Simulation summary

According to r2SCAN, LaSn intermetallic [No. 63] has a worst-axis ρ0λ of 41.0 ×10⁻¹⁶ Ω m².
At the r²SCAN+rVV10 level, Ba3PtN (barium platinum nitride) [No. 11] shows a worst-axis ρ0λ of 907 ×10⁻¹⁶ Ω m².
According to r2SCAN, Sr4RhSn intermetallic [No. 15] has a worst-axis ρ0λ of 164 ×10⁻¹⁶ Ω m².
At the r²SCAN+rVV10 level, LaB (lanthanum boride) [No. 63] shows a worst-axis ρ0λ of 56.2 ×10⁻¹⁶ Ω m².
At the r2SCAN level, Y3Cu3Al [C2/m] shows a worst-axis ρ0λ of 59.7 ×10⁻¹⁶ Ω m².
At the r2SCAN level, Y8CuGa2 intermetallic [No. 12] shows a worst-axis ρ0λ of 65.0 ×10⁻¹⁶ Ω m².
According to r²SCAN+rVV10, Ba6Au2Ga intermetallic [No. 69] has a worst-axis ρ0λ of 72.3 ×10⁻¹⁶ Ω m².
According to r²SCAN+rVV10, LaYC [C2/m] has a worst-axis ρ0λ of 78.4 ×10⁻¹⁶ Ω m² and a transport spin polarization Pt of 16 %.
At the r²SCAN+rVV10 level, Ba6AgBi2I3 (barium silver bismuth iodide) [No. 12] shows a worst-axis ρ0λ of 213 ×10⁻¹⁶ Ω m².
At the r2SCAN level, La4IrAg2 intermetallic [No. 12] shows a worst-axis ρ0λ of 34.9 ×10⁻¹⁶ Ω m².
According to r2SCAN, CaLa2Ru intermetallic [No. 12] has a worst-axis ρ0λ of 50.7 ×10⁻¹⁶ Ω m² and a transport spin polarization Pt of -13 %.
At the r²SCAN+rVV10 level, Sr3GaBi [C2/m] shows a worst-axis ρ0λ of 615 ×10⁻¹⁶ Ω m².
According to r2SCAN, La7Pd2Zn intermetallic [No. 127] has a worst-axis ρ0λ of 37.3 ×10⁻¹⁶ Ω m².
According to r2SCAN, Ba3Sr2Ag2 intermetallic [No. 12] has a worst-axis ρ0λ of 66.4 ×10⁻¹⁶ Ω m².
At the r2SCAN level, CaYB [Cmcm] shows a worst-axis ρ0λ of 216 ×10⁻¹⁶ Ω m².
At the r²SCAN+rVV10 level, Sr8PdCu2 intermetallic [No. 12] shows a worst-axis ρ0λ of 62.2 ×10⁻¹⁶ Ω m².
According to r2SCAN, V4MnIr5 intermetallic [No. 123] has a worst-axis ρ0λ of 14.4 ×10⁻¹⁶ Ω m² and a transport spin polarization Pt of 10 %.
At the r2SCAN level, Zr5B6 (zirconium boride) [No. 65] shows a worst-axis ρ0λ of 66.6 ×10⁻¹⁶ Ω m².
According to r2SCAN, MnFe2Al3 [Pmmm] has a worst-axis ρ0λ of 25.0 ×10⁻¹⁶ Ω m².
At the r²SCAN+rVV10 level, Y2P [R-3m] shows a worst-axis ρ0λ of 107 ×10⁻¹⁶ Ω m².
At the r²SCAN+rVV10 level, La3NP [No. 11] shows a worst-axis ρ0λ of 183 ×10⁻¹⁶ Ω m².
According to r2SCAN, Sm2Co7B3 (samarium cobalt boride) [No. 191] has a worst-axis ρ0λ of 28.5 ×10⁻¹⁶ Ω m² and a transport spin polarization Pt of 15 %.
According to r²SCAN+rVV10, Ba4RhPt intermetallic [No. 15] has a worst-axis ρ0λ of 66.4 ×10⁻¹⁶ Ω m².
At the r2SCAN level, LaY2Al [Immm] shows a worst-axis ρ0λ of 28.2 ×10⁻¹⁶ Ω m².